Task: estimate the r²SCAN result for a Ga atom (bonded to 4 O and 1 H; to 5 O without the defect; 1.73 Å from the defect) at an O vacancy holding one H (charge -1; as H on metal; the missing O was bonded to 1 Ga and 3 Zn; nearest metals Zn at 1.7 Å, Ga at 1.7 Å, Zn at 1.8 Å, Zn at 2.1 Å and Zn at 3.7 Å) in amorphous Ga-Zn oxide (Ga:Zn = 1:1) (remark: not checked against measurements; a learned potential made the glass; it may ionize in a larger cell; metals trap two of the electrons; without the cell's charged background, about 0.2 eV higher per unit of positive charge; with the core hole its sign may differ).
Answer: initial-state Ga 1s binding-energy shift (relative to its element's mean in the defect-free film) -0.10 eV and initial-state Ga 1s binding-energy shift (relative to the same atom without the defect) 0.19 eV